DFT results

NaNi2In2 (C2/m), on the lattice of SrNi2In2 | r2SCAN | N(E) within ~0.2 eV of EF 0.566 states/eV per atom | G_VRH 18.96 GPa | E_Hill 48.43 GPa | ν (Hill average) 0.277 | aggregate compressional wave velocity VP 3.270 km s⁻¹ | speed of sound (shear waves, polycrystal) 1.815 km s⁻¹
La3Se2S (Immm) | r2SCAN | N(E) within ~0.2 eV of EF 0.583 states/eV per atom
Mn2AlZn (P4/mmm) | HSE06 | N(E) within ~0.2 eV of EF 0.259 states/eV per atom | spin polarisation in the vicinity of the Fermi level -19.59 % | largest local magnetic moment (spin contribution) 4.194 μ_B
Co2Al3 (P-3m1) | r2SCAN | N(E) within ~0.2 eV of EF 0.758 states/eV per atom
monoclinic Ni2Cu3Pt3Al2 (#6) | r²SCAN+rVV10 | N(E) within ~0.2 eV of EF 0.526 states/eV per atom | spin polarisation in the vicinity of the Fermi level -27.38 % | largest local magnetic moment (spin contribution) 0.810 μ_B
monoclinic Hf2WAl2Ga (#12), under +6.75% shear between [001] and [010] | MS-B86bl | N(E) within ~0.2 eV of EF 0.623 states/eV per atom
tetragonal Pd6AuCu (#123), -2.4% axial strain in the [001] direction | r2SCAN (remark: doubtful) | N(E) within ~0.2 eV of EF 0.965 states/eV per atom
orthorhombic Nb2Ru3IrCo2 (#25) | BEEF-vdW | N(E) within ~0.2 eV of EF 1.052 states/eV per atom